{"compound": "Hg₂ZnTe₃(100) surface", "space_group": "Imm2", "method": "r2SCAN+rVV10", "surface energy per unit area [J m⁻²]": 0.30}
{"compound": "BeZnGe₂As₄", "space_group": "I4̄", "method": "r2SCAN", "shear elastic modulus [GPa]": 51, "Young modulus [GPa]": 123}
{"compound": "BaPd₂In₃", "space_group": "P6/mmm", "method": "r2SCAN", "volume [Å^3/atom]": 23.9}
{"compound": "ordered PbTe₀.₅S₀.₅", "space_group": "R3̄m", "method": "strained cells' stresses (r2SCAN)", "longitudinal modulus M passed to AMSET [GPa]": 86}